compound	space group	system	method	remark	CBM effective mass [m_e]	lab value
CrF2	P21/c	+1.5% uniaxial strain along [100]	DFT-r2SCAN	-	2.49	-
InAl3O6	Cm	-	DFT-PBEsol	-	0.32	-
Ba4GaTaO8	C2/m	+3.6% uniaxial strain along [100]	DFT-PBE	doubtful	1.63	-
Ge2 Pb1 Te3	P-3m1, trigonal	-	WC	-	0.10	-
C2 O6 Sn1	C222, orthorhombic	-	PBEsol+D3(BJ)	-	0.59	-
Pb2ZrTiO6	I4mm	+1% biaxial strain in the (001) plane	SCAN	doubtful	0.92	-
GeHf3O8	P2/m	-	DFT-PBEsol	-	0.52	-
Ba1 Hf2 O6 Sn1	Pmm2, orthorhombic	+1.6% biaxial strain in the (001) plane	RPBE	doubtful	0.90	-
Mo2 S4 Se2 W1	Cm, monoclinic	+1.5% uniaxial strain along [010]	PBE+D3(BJ)	doubtful	0.63	-
niningerite (MgS)	-	+2% biaxial strain in the (001) plane	GLLB-SC	-	0.40	-
ordered Hf0.5Zr0.5Cl4	P2, monoclinic	+3% biaxial strain in the (001) plane	DFT (LDA)	doubtful	5.68	-
O5 Ti1 W1	I4mm, tetragonal	on the lattice of SnWO5	DFT-PBE	doubtful	0.41	-
ordered Ga0.25Al0.75As	Cm, monoclinic	-	revPBE+D3(BJ)	-	0.14	-
ordered Sn0.25Si0.75C	P-43m, cubic	+1% biaxial strain in the (111) plane	mBJ+SOC	-	0.46	-
ordered AlAs0.5Sb0.5	P-4m2, tetragonal	-	r2SCAN+D3(BJ)	-	0.19	-
S1 Se1 W1	P3m1, trigonal	+2.4% biaxial strain in the (0001) plane	GFN1-xTB (tight binding)	-	0.62	-
O4 Rb4 Sn1	P-1, triclinic	-	WC	-	0.41	-
inverse spinel Mg2SnO4	Imma, orthorhombic	+3% shear strain between [010] and [001]	PBE+D3	-	0.29	-
ordered Sc0.8In0.2N	Immm, orthorhombic	+1.2% uniaxial strain along [001]	DFT (LDA)	-	0.28	-
B4 Ga1 N5	R3m, rhombohedral	+2% biaxial strain in the (10-10) plane	GFN1-xTB (tight binding)	doubtful: the gap is so narrow that the bands may be inverted	2.11	-
ordered Sn0.25Ge0.25Si0.5O2	P1, triclinic	-	DFT-PBE	-	0.66	-
C3 Ge1 Si3 Sn1	C2, monoclinic	+3% biaxial strain in the (001) plane	DFT-PBEsol	doubtful: the gap is so narrow that the bands may be inverted	0.22	-
Pb2ZrSnO6	P4mm	-	DFT-PBEsol	-	0.37	-
cubic perovskite CsGeI3	-	-	DFT-r2SCAN	-	0.10	-
Hf2 La1 Na1 O6	P4/mmm, tetragonal	on the lattice of NaLaTi2O6	PBEsol+U	-	0.50	-
InGaSe2	P-6m2	+1.6% biaxial strain in the (0001) plane	GLLB-SC	-	0.12	-
Au1 F6 Sn1 Tl1	P3m1, trigonal	-	DFT-PBEsol	-	1.35	-
I4 S1 Sb4 Se3	Pm, monoclinic	-	PBEsol+D3(BJ)	-	0.30	-
Ca4 O1 P1 Sb1	I4mm, tetragonal	+1.6% biaxial strain in the (001) plane, other dimensions held	PBE+D3(BJ)	-	0.24	-
O2 Si1	Ima2, orthorhombic	+1.5% biaxial strain in the (001) plane	PBE+D3	-	0.60	O2 Si1 (amorphous): electron mass 0.5 m_e (film, tunnelling effective mass, thermally grown thin oxide, Fowler-Nordheim tunnelling)
Ge1 In1 Sb1 Te4	-	nanosheet, on the lattice of GeBiSbTe4	DFT (LDA)	-	0.24	-
Hf1 O8 Si3	C222, orthorhombic	-	PBEsol+U	-	2.01	-